First-principles data

| formula | symmetry | case | functional | remark | result |
|---|---|---|---|---|---|
| La$_{4}$CuAl$_{3}$O$_{12}$ | No. 14 | - | r2SCAN | - | density 6.69 g/cm3; E$_{hull}$ (compound itself excluded from the hull) 10 meV atom⁻¹; cohesive energy per atom 6.49 eV per atom |
| NaLiMg$_{2}$Zn$_{2}$Al$_{2}$Te$_{8}$ (110) surface | No. 81 | - | r2SCAN | may be polar | surface energy γ 0.4 J m-2 |
| calcium orthotellurate | No. 14 | - | derived from HSE06, and from the study of self-trapping (r2SCAN, with the carrier's self-interaction removed), with any spin-orbit correction | - | computed electron polaron level relative to the valence band maximum, with any spin-orbit correction to E$_{g}$ 2.93 eV |
| KZr$_{4}$AlC$_{2}$O$_{2}$ | No. 194 | - | r2SCAN | - | total magnetic moment per atom 0.0 Bohr magnetons per atom |
| Ti$_{12}$GeW$_{2}$O$_{32}$ (001) surface | No. 5 | - | r2SCAN+rVV10 | - | depth of the valence band maximum below the vacuum level in semilocal DFT 8.91 eV; electron affinity (semilocal DFT) 7.49 eV |
| Ga$_{3}$VO$_{7}$ | No. 160 | neutral oxygen vacancy, O-rich conditions | r2SCAN | - | E$_{f}$ 4.3 eV |
| BiSb3O4(AsO4)4 | P1 | - | r2SCAN+D4 | - | bulk modulus B$_{0}$ 60 GPa |
| K$_{2}$Ta$_{3}$S$_{6}$ | No. 193 | - | r2SCAN | - | density 5.71 g/cm3; E$_{hull}$ (compound itself excluded from the hull) 16 meV atom⁻¹; cohesive energy per atom 5.34 eV per atom; electronic density of states at the Fermi level N(E$_{F}$) 0.30 per eV per atom |